Computed values

ZrF2 (P63/mmc) was studied in HSE06+D3, where its calculated minimum direct energy gap equals 3.01 eV, its D_calc equals 5.37 g/cm³ and its formation energy ΔEcp relative to the most competing phases equals 286 meV per atom.
Within HSE06, InAl₄As₅ (P2₁) is found to have a calculated minimum direct energy gap of 2.29 eV.
Within r²SCAN, Pt₈Ir₂Te₃Se₁₇ (Pm) is found to have a calculated minimum direct energy gap of 0.42 eV.
Within HSE06, ZnIn₂Ga₂As₄Te (R3m) is found to have a calculated minimum direct energy gap of 0.50 eV.
GaSCl (P2₁3) was studied in r²SCAN, where its calculated minimum direct energy gap equals 3.53 eV.
Within PBE0, BaCa(O2)2 (P-1) is found to have a calculated minimum direct energy gap of 5.41 eV, a D_calc of 4.42 g/cm³ and a formation energy ΔEcp relative to the most competing phases of 68 meV per atom.
Within HSE06, Ba₂SrWO₆ (R3̄) is found to have a calculated minimum direct energy gap of 4.51 eV, a calculated SOC-corrected band gap of 4.48 eV, a D_calc of 6.76 g/cm³ and a formation energy ΔEcp relative to the most competing phases of -36 meV per atom.
Within HSE06, Na₄Ga₃Ti₃O₁₂Cl (P4̄3n) is found to have a calculated minimum direct energy gap of 6.05 eV.